formula & symmetry & functional & energy of mixing ΔE$_{mix}$ (reference states: NaSe and NaS, both in space group P63/mmc) [meV per atom] \\
\hline
ordered NaSe$_{0.75}$S$_{0.25}$ & P3m1 & SOGGA11-X & 7.840 \\